Computed values

monolayer HfS2 on a polar monolayer of CuInP2Se6, √3×√3 on 1×1 cells, rotated by 30°, the polar layer strained to fit, as the polar layer's dipole switches from away from HfS2 to toward it | optB86b-vdW (remark: not checked against measurements; rough, as the gap is nearly or fully closed) | electrostatic potential step change, top minus bottom vacuum: 0.580 V | valence-band offset shift Δ[E$_{v}$(HfS$_{2}$) − E$_{v}$(polar layer)]: -0.244 eV | shift in CB offset, HfS$_{2}$ edge minus polar-layer edge: -0.258 eV | change in the average electrostatic potential at the HfS$_{2}$ atoms relative to that at the polar-layer atoms: 0.262 V
H-WTe$_{2}$ monolayer on a polar monolayer of CuInP$_{2}$S$_{6}$, √3×√3 on 1×1 cells, rotated by 30°, the polar layer strained to fit, as the polar layer's dipole switches from away from H-WTe2 to toward it | rev-vdW-DF2 (remark: not checked against measurements) | electrostatic potential step change, top minus bottom vacuum: 0.876 V | change in the valence band offset (H-WTe2's edge minus the polar layer's): -0.378 eV | change in the conduction band offset (H-WTe2's edge minus the polar layer's): -0.517 eV | change in the mean electrostatic potential at H-WTe2's atoms relative to the polar layer's: 0.467 V